[ωB97X-D3(BJ)] gaseous Al(SiHClF)F2: permanent dipole moment = 1.30 D
[PBE0-D3(BJ)/SMD//B3LYP-D4 with 12 explicit outer waters] one-electron reduction of aqueous [VOF3(H2O)]⁻, with uptake of H2O and one H⁺, to [VF3(OH)(H2O)2]⁻ (remark: the method's mean absolute error on like measurements is 0.19 V): standard half-cell reduction potential versus SHE = 0.28 V